Relaxed structures from a DFT study of a free-standing (-111) film of 5 cation layers cut from monoclinic (P21/c) Hf0.5Zr0.5O2; Hf and Zr in alternate planes, with 1 HF taken up on each face per 44 Å² cell

They can include metastable forms, forms that only their symmetry keeps from distorting, and reference structures, such as a clean host or a free molecule. Many lattices were held, and may come from another functional. Learned potentials proposed many of the starting structures, and made any amorphous part.

A film (2 F, 2 H, 10 Hf, 40 O and 10 Zr atoms), relaxed in r2SCAN+rVV10:
64
Lattice="6.7262 0 0 3.2387 6.5365 0 0 0 30.5" pbc="T T F"
H 8.111 4.97 6.984
F 5.517 6.063 7.487
O 8.383 4.39 7.703
O 5.504 3.492 8.318
O 6.754 0.113 8.486
O 3.344 2.304 8.574
Zr 3.631 4.51 8.689
Hf 5.33 1.533 9.044
Zr 2.054 0.815 9.093
Hf 7.012 4.459 9.355
O 7.293 6.483 9.354
O 7.329 2.299 9.706
O 5.08 5.356 9.994
O 2.354 4.429 10.232
O 5.126 1.97 10.96
O 2.353 1.143 11.308
O 6.875 4.27 11.504
Zr 7.119 2.065 11.839
O 0.17 0.017 11.934
Hf 5.369 5.669 12.098
Zr 8.852 5 12.238
O 4.072 4.105 12.432
Hf 3.836 2.078 12.549
O 7.329 6.425 12.838
O 1.883 2.987 13.058
O 5.79 2.168 13.417
O 5.142 6.094 14.086
O 9.09 5.279 14.471
O 3.611 1.878 14.678
Zr 7.104 6.203 14.988
O 6.91 4.166 15.123
Hf 2.122 3.283 15.264
Zr 5.603 2.608 15.411
O 7.553 1.712 15.524
Hf 3.858 6.225 15.673
O 4.093 4.03 16.013
O 5.374 0.599 16.202
O 5.789 6.349 16.555
O 1.918 3.615 17.264
O 5.855 2.863 17.633
O 3.624 6.004 17.814
Zr 3.873 3.793 18.155
Hf 5.624 0.859 18.397
O 3.686 1.773 18.374
Zr 2.365 0.186 18.571
O 7.544 5.829 18.598
Hf 7.33 3.81 18.847
O 0.868 1.606 19.185
O 5.388 4.717 19.366
O 2.527 4.094 19.719
O 5.459 1.115 20.411
O 2.578 0.39 20.76
O 7.114 3.51 20.962
Zr 0.686 1.333 21.361
O 4.304 3.356 21.586
Hf 5.685 4.917 21.631
Zr 2.368 4.28 21.7
Hf 4.121 1.333 21.884
O 3.773 5.857 21.859
O 7.607 5.767 22.206
O 2.207 2.285 22.441
O 5.925 1.6 22.968
H 5.975 2.473 23.402
F 5.77 4.344 23.516
